Simulation summary

Crystal	System	Method	Result
4H-silicon carbide	potassium-for-silicon substitution (KSi), Wyckoff 2a site, 4-fold coordinated by C, mean neighbour distance 1.88 Å	DD-RSH-CAM	shortest K–C separation, defect charge -2 2.27 Å; K displacement from the ideal lattice site, charge state -2 0.18 Å; shortest K–C separation, defect charge -3 2.36 Å; K displacement from the ideal lattice site, charge state -3 0.02 Å
cubic diamond (carbon)	potassium interstitial (K_i)	r2SCAN	shortest K–C separation, defect charge +1 1.81 Å; shortest K–C separation, defect charge 0 1.81 Å